crystal; system; method; remark; reverse barrier (from the adsorbed products) [eV]
α-quartz SiO2(0001) with 9.7 Q2 silanols (OH groups) per nm²; etch step (*O)2Si(OH)2 + HF(g) + NH3(g) → (*O)2SiF(OH) + H2O(g) + NH3(g) (HF replacing OH, with NH3 as the proton's relay), 1.44 nm² surface cell; ωB97M-V//r²SCAN+rVV10; "r2SCAN+rVV10 missed its lab check on barriers; a barrierless path may exist; a higher saddle may lie on the way; the saddle covers only a later part of the step; the saddle covers only part of the step; the saddle may be that of another motion"; 0.37